Computed values

[DFT-r2SCAN] GeIrV6 (Pm-3), Al_Ge, on 1 of 4 sublattice sites: substitution energy = 0.47 eV